First-principles data

At the r2SCAN ΔSCF on r2SCAN+rVV10 geometries level, a surface O atom (bonded to 2 La, and to Ta of the adsorbate; level with the adsorbate-free surface's top heavy atom) beside the adsorbed product of the step O-H* + O-Ta(NMe2)4* → (O)2Ta(NMe2)3* + HNMe2 (earlier: Ta(NMe2)5 binds at O-H and loses NMe2 as HNMe2) on (0001) face of hexagonal-phase La2O3 after hydroxylation, with OH at an areal density of 10.0 nm⁻² (at a coverage of 0.83/nm²) (remark: its lab check passed, but had no case like this; one of several forms of this termination; the surface is metastable, as it has a lower form; the product may have lower forms; a little less sure, as it converged slowly) shows a BE(O 1s) relative to E_vac of the surface prior to adsorption (single-line experimental calibration) of 532.70 eV. At the rev-vdW-DF2 on r2SCAN+rVV10 geometries level, the reaction Si-C + HCl → Si-Cl + H-C of one molecule with one Si-C bond in SiCO glass without hydrogen (carbon content 9 at.%, represented by Si42C10O64) (for cleavage of one typical Si–C bond of length 1.89 Å, Si center bound to 2 O and 2 C, departing C bound to 4 Si, angles at C of 82°, 112° and 120° to the bond) (remark: not checked against measurements; the glass is a bond-switching model) shows an initial-state energy (molecule next to the bond) referenced to the free gas and the bare glass of -0.41 eV. According to HSE06 hybrid DFT, oxygen vacancy (V_O) in amorphous gallium zinc oxide with Ga:Zn = 1:2 (remark: a learned potential made the glass; not checked against measurements; the RPA puts such levels lower in energy) has a std. dev. of the charge-state transition level ε(+2/0) over sites of 0.29 eV. At the rev-vdW-DF2//r2SCAN+rVV10 level, Si2H6 on the fully Si–Cl terminated Si(111) surface (molecularly adsorbed at 0.87 per nm²) (remark: not checked against measurements; at best metastable, as a reacted form is lower in r2SCAN+rVV10) shows an E_slab+ads − E_slab − E_ads,free of -0.21 eV. According to HSE06 hybrid DFT, the Al-Be pair (Al_Ga–Be_Ga) in hexagonal GaN (charge 0, spin 1/2, about Cs symmetry, nucleus: Ga with 4 N at 1.94 to 1.95 Å, 4.36 Å from the atom with the most spin, mean of 2 alike) (remark: the isotropic part lacks core polarization) has an isotropic hf interaction constant a of ⁶⁹Ga of -5.56 MHz and an anisotropic part (A∥ − a_iso)/2 of the ⁶⁹Ga hyperfine interaction of 0.75 MHz. According to r2SCAN+rVV10, the ZrSSe/ZrS2 heterobilayer, ZrSSe top layer (S-Zr-Se from below) offset by 5/6 of the cell's long diagonal from AbC CaB stacking (in-plane positions lettered from the bottom up, anions as capitals, layers strained to match, AbC AbC corresponds to 1/3) (remark: not checked against measurements) has a stacking energy relative to AbC AbC of 50.81 meV per unit cell, an interlayer distance between facing atomic planes of 3.356 Å and an electrostatic potential difference (vacuum above minus vacuum below) of -50.6 mV. At the r2SCAN molecular dynamics level, the recoil ejection of HfS from the surface of reconstructed clean monoclinic HfO2(001) after replacing O with S at a density of 0.9 per nm² (HfS (bridging ligands included) given a 21.61 eV kick normal to and out of the surface, 5 Hf-O and 2 S-Hf bonds to the surface, Hf lying 0.88 Å below the top atom, 1.06 nm² lateral cell, 0 K, one MD run, desorbing fragment = kicked atoms with retained ligands, minus any fragments that broke loose) shows a retarding force on the leaving fragment at 13.28 fs of 5.86 eV/Å, a retarding force on the leaving fragment at 24.08 fs of 5.78 eV/Å, a retarding force on the leaving fragment at 37.79 fs of 5.36 eV/Å, a retarding force on the leaving fragment at 52.39 fs of 4.77 eV/Å, a retarding force on the leaving fragment at 68.07 fs of 6.70 eV/Å and a retarding force on the leaving fragment at 88.67 fs of 7.96 eV/Å. According to r2SCAN meta-GGA, the C-Cl pair (C_S–Cl_S) in molybdenite (MoS2) (P63/mmc) (2H polytype, at the measured lattice, charge +1, C3v symmetry, local vibrational mode: the highest of 2) has a harmonic vibrational frequency of 639 1/cm and a harmonic wavenumber ν̃ with the defect's carbon-12 atom replaced by carbon-13 of 617 1/cm. According to r2SCAN+rVV10 on rev-vdW-DF2 geometries, an ordered monolayer of the phosphonic acid C12H27O3P (R-PO(OH)2 → RPO3H* + ½ H2, R = dodecyl) on bare (110) surface of RuAl (3.19 × 10¹⁴ molecules/cm², 2 per cell) (remark: not checked against measurements; r2SCAN+rVV10's magnetism here may be an artefact) has a monolayer formation energy per molecule from the uncoated substrate and the vapor (negative values favorable) of -3.00 eV and a surface work function prior to functionalisation of 4.82 eV. According to HSE06 (partly with r2SCAN force constants) + T-matrix and Boltzmann transport, a B substitutional on Zr (B_Zr) in monoclinic ZrO2 (P21/c) (-1 charge state, B relaxed away from the lattice site into an interstitial–vacancy pair-like configuration, without free-carrier scattering, 1e20 defects per cm³, axes with a < b < c) (remark: the same calculation in r2SCAN missed its lab check on dopants that give free carriers; the defect's scattering is probably a little low; the host's anharmonic force constants fit less well than usual) has a κL along b at 300 K of 9.09 W/m-K. According to DFT-LDA, perovskite SrZrO3 with 1 Mg for Zr and 2 Nb for Zr in 8 formula units (lowest arrangement found, stress-free, space group P-1, pseudocubic axes a ≤ b ≤ c, single domain at 0 K and fixed strain) (remark: not checked against measurements) has a secant permittivity along a between ±1 MV/cm of 41.0, an induced polarization P_ind (1 MV/cm, E ∥ a) of 3.54 μC/cm² and a stored energy density ∫E dP from 0 to 1 MV/cm along a of 1.77 J/cm³. According to PBE0-D3(BJ)/SMD//B3LYP-D4, the breaking of the In-N bond in [In(OH)3-NH2]⁻ (a model cluster for InN under alkaline conditions) by HF in aqueous solution (extra explicit waters: 3, etchant: 1 M, path: new group binds to the metal first) (remark: this method missed its lab check; includes the metal's uptake of water; the metal may hold too few waters) has a relative free energy of the product complex (PC) at 25 °C, with the sum of the isolated reactants set to zero of -70.4 kJ/mol. At the r2SCAN meta-GGA level, an O interstitial (O_i) in WN (Pm-3m) (ground-state site, O displaces host N from its site, 4-fold W coordination, ejected N off the lattice, O from gaseous O2) (remark: not checked against measurements; the lowest interstitial has a host atom off its site, which may take a high barrier to reach; in the undisturbed crystal it would dissolve less, bind to vacancies much more strongly and perhaps move faster) shows a solution energy without ZPE correction of -2.15 eV and a ZPE-corrected solution energy of -2.11 eV. According to RPBE//rev-vdW-DF2, CO2(a) → CO(a) + O(a) on the Ir(211) surface with a preadsorbed oxygen density of 9.1 atoms/nm² (slab cell with a surface area of 1.09 nm²) (remark: the layer has a lower arrangement that the search missed; the layer rearranges into a higher form than its reference, and a lower one may exist; the search may have missed a lower arrangement of the layer) has an energy of the activated complex relative to the reactant in the gas phase of 2.25 eV. According to r2SCAN+rVV10 with HSE06 band edges, a Si substitutional on S (Si_S) in Ge4SeS3 (P-1) (chemically ordered alloy, 2i position with 3 germanium neighbours averaging 2.44 Å away, growth most favourable to incorporation there, silicon and sulfur chemical potentials of -1.06 and -0.6 eV with respect to their elemental values) (remark: not checked against measurements) has a defect formation energy ΔHD,q (q = -2, EF = EV) of 4.44 eV and a defect formation energy with EF halfway between the VBM and CBM of 2.83 eV. At the HSE06 on r2SCAN geometries level, an O atom (bonded to 1 Ga and 2 Zn at 1.80 to 1.98 Å) in a-Ga-Zn-O (cation ratio Ga:Zn = 1:5) (sample 3, generated by quenching, no defect introduced) (remark: such values missed their lab check; a learned potential made the glass) shows a C_Q(¹⁷O) of 5.04 MHz.